Computed values

r2SCAN meta-GGA predicts that interstitial H in amorphous In-Sn oxide (In:Sn = 5:1) (charge -1, with H bonded to In at 1.77 Å, In at 1.85 Å, and 2.48 Å from the nearest O) (remark: a learned potential made the glass; this method's wavenumbers just missed their lab check) has a highest-frequency H vibrational mode (harmonic) of 1830 cm-1 and a Bader net charge on hydrogen of -0.40 e.